First-principles data

r²SCAN run on Ba2 La1 Pt4 Sn3 (P-4m2, no. 115) finished: density of states at the Fermi energy = 0.49 per eV per atom
r²SCAN+rVV10 run on Pb2As2Po5 (P-3m1) finished: density of states at the Fermi energy = 0.005 per eV per atom
r²SCAN+rVV10 run on Na3Mn2CrTe6 (C2/m) finished: density of states at the Fermi energy = 0.34 per eV per atom
r²SCAN run on Fe1 Ti4 (I4/mmm, no. 139) finished: density of states at the Fermi energy = 0.86 per eV per atom
r²SCAN run on TiNi3Al2 (P-3m1) finished: density of states at the Fermi energy = 0.55 per eV per atom
r²SCAN run on Ni2 Pd1 (I4/mmm, no. 139) finished: density of states at the Fermi energy = 1.00 per eV per atom
r²SCAN run on Ag1 Al2 Ga3 (C2/m, no. 12) finished: density of states at the Fermi energy = 0.35 per eV per atom
r²SCAN run on L21 Ni2TaAl finished: density of states at the Fermi energy = 0.51 per eV per atom
r²SCAN run on Sc2 Se4 Zr1 (C2/m, no. 12) finished: density of states at the Fermi energy = 0.17 per eV per atom
r²SCAN run on In3 Mg12 Sn1 (P4/mmm, no. 123) finished: density of states at the Fermi energy = 0.38 per eV per atom
r²SCAN run on MgPtZn4 (P6/mmm) finished: density of states at the Fermi energy = 0.23 per eV per atom
r²SCAN run on In1 Mg1 Sc1 Y1 (F-43m, no. 216) finished: density of states at the Fermi energy = 0.67 per eV per atom
r²SCAN run on Fe6 La1 Si6 (P6/mmm, no. 191) finished: density of states at the Fermi energy = 0.36 per eV per atom
r²SCAN run on Ni7 Ti1 (Fm-3m, no. 225) finished: density of states at the Fermi energy = 1.06 per eV per atom
r²SCAN run on Ca5Ni2 (C2/c) finished: density of states at the Fermi energy = 0.59 per eV per atom
r²SCAN run on Au1 Ca1 Ga1 Mg1 (Amm2, no. 38) finished: density of states at the Fermi energy = 0.36 per eV per atom
r²SCAN+rVV10 run on Bi1 Sb5 Y6 (C2/m, no. 12) finished: density of states at the Fermi energy = 0.12 per eV per atom
r²SCAN run on ordered RhSn0.75Si0.25 (Pm, no. 6) finished: density of states at the Fermi energy = 0.38 per eV per atom
r²SCAN run on Fe1 Sn2 Y1 (P-1, no. 2) finished: density of states at the Fermi energy = 0.27 per eV per atom
r²SCAN run on Ag1 La5 Zn2 (Ibam, no. 72) finished: density of states at the Fermi energy = 0.99 per eV per atom
r²SCAN run on Co1 Ir4 Si3 Y2 (P-4m2, no. 115) finished: density of states at the Fermi energy = 0.47 per eV per atom
r²SCAN run on Ca1 Pt9 Sr2 (R-3m, no. 166) finished: density of states at the Fermi energy = 0.57 per eV per atom
r²SCAN run on Ag1 Ca1 Mg1 Y1 (P4mm, no. 99) finished: density of states at the Fermi energy = 0.65 per eV per atom
r²SCAN run on C2 N3 Sc8 (C2/m, no. 12) finished: density of states at the Fermi energy = 0.31 per eV per atom